First-principles data

crystal, symmetry, system, functional, remark, result
AgCu intermetallic, P4/nmm, "(100)-oriented surface, 5.7 Å thick film", r2SCAN, -, vacuum work function 4.24 eV
CoPt3 intermetallic, I4/mmm, "(100)-oriented surface, 5.7 Å thick film", BEEF-vdW, -, net spin moment 0.75 Bohr magnetons per atom
hafnium tantalum silicide (HfTaSi), Ima2, -, HSE06, -, average volume per atom 17.2 A^3/atom
Pb6S5Te, P-3m1, "Sb on the S site (Sb(S)) (site 2 of 3), 1/15 substitution", PBEsol, doubtful, net spin magnetic moment per cell 0.365 μ_B; highest spin moment of any atom 0.041 μ_B
barium magnesium silver germanide (BaMgAgGe2), I-4m2, -, r2SCAN, -, lattice parameter a 4.583 Å; length of lattice vector c 11.25 Å
indium gallium aluminum phosphide (In3GaAl4P8), P3m1, "Zn on the Ga site (Zn(Ga)), 1/4 substitution", r2SCAN+D3(BJ), -, ΔE_sub 0.98 eV
Pt7Cu2 intermetallic, P-31m, -, r2SCAN, -, average volume per atom 14.6 A^3/atom
barium copper gold phosphide (BaCuAuP4), Fdd2, -, r2SCAN-L, doubtful: it includes the strain energy of another functional's geometry, formation energy from the elements -0.46 eV per atom